Formula, Space group, System, Method, Remark, Result
PtNi3Ge2Si2, Pm, -3% uniaxial strain along [001], PET-OMat-S (machine-learned potential), -, "strain energy 3.556 meV atom⁻¹; σ (uniaxial, tension positive) -2.882 GPa"
Cd4TeS3, P-43m, +0.8% uniaxial strain along [111], PET-MAD-S 1.6+D3(BJ) (machine-learned potential), -, "strain energy 0.330 meV atom⁻¹; σ (uniaxial, tension positive) 0.471 GPa"
Al3GaIn2N6, "Cm, No. 8", -1.2% uniaxial strain along [100], DFT (PBEsol), -, "strain energy 1.325 meV atom⁻¹; σ (uniaxial, tension positive) -2.814 GPa"
epsilon-FeSi, P213, +0.8% uniaxial strain along [111], SevenNet-0 (machine-learned potential), -, "strain energy 0.387 meV atom⁻¹; σ (uniaxial, tension positive) 1.414 GPa"
HfTiN, Pmn21, -1.2% biaxial strain in the (010) plane, PET-OMAD-S (machine-learned potential), -, strain energy 3.364 meV atom⁻¹; average of the two in-plane principal stresses (tension taken as positive) -3.176 GPa
Sn3Sr2BaO9, "P4/mmm, No. 123", "+1.6% biaxial strain in the (001) plane, other dimensions held", DFT (PBEsol), -, strain energy 7.313 meV atom⁻¹; average of the two in-plane principal stresses (tension taken as positive) 5.519 GPa
Sc2O3, "C2/m, No. 12", "-3.6% uniaxial strain along [001], other dimensions held", DFT (r2SCAN), doubtful, strain energy 15.00 meV atom⁻¹
ZnHgSSe, "P3m1, No. 156", -0.8% biaxial strain in the (0001) plane, Stillinger-Weber (force field), -, strain energy 1.093 meV atom⁻¹; average of the two in-plane principal stresses (tension taken as positive) -0.913 GPa
wurtzite BeSe, -, "+3% biaxial strain in the (0001) plane, other dimensions held", GFN1-xTB (tight binding), -, strain energy 20.81 meV atom⁻¹; average of the two in-plane principal stresses (tension taken as positive) 6.102 GPa
Na7LiB4O10, P1, +2% biaxial strain in the (001) plane, SevenNet-l3i5 (machine-learned potential), -, strain energy 1.499 meV atom⁻¹; average of the two in-plane principal stresses (tension taken as positive) 0.743 GPa
Ni5CuAl6, Cmmm, +3.6% shear strain between [001] and [100], EAM (force field), -, strain energy 3.442 meV atom⁻¹; σ_shear 2.293 GPa
HfTa2Nb3C6, Cm, +1.5% biaxial strain in the (100) plane, PET-MAD-S 1.6 (machine-learned potential), -, strain energy 6.521 meV atom⁻¹; average of the two in-plane principal stresses (tension taken as positive) 6.201 GPa
WMoO6, I4/mmm, +1.5% biaxial strain in the (100) plane, DFT (PBEsol), -, strain energy 6.380 meV atom⁻¹; average of the two in-plane principal stresses (tension taken as positive) 5.235 GPa
ordered GaP0.5Sb0.5, "R3m, No. 160", -2% biaxial strain in the (0001) plane, PET-MAD-S 1.6 (machine-learned potential), -, strain energy 8.079 meV atom⁻¹; average of the two in-plane principal stresses (tension taken as positive) -2.743 GPa
ordered Ge0.5Si0.5O2, "P-42_1m, No. 113", +1% uniaxial strain along [001], DFT (PBEsol), -, "strain energy 1.275 meV atom⁻¹; σ (uniaxial, tension positive) 4.902 GPa"
S, P3221, -3% uniaxial strain along [1-100], PET-MAD-S 1.6+D3(BJ) (machine-learned potential), -, "strain energy 0.220 meV atom⁻¹; σ (uniaxial, tension positive) -0.132 GPa"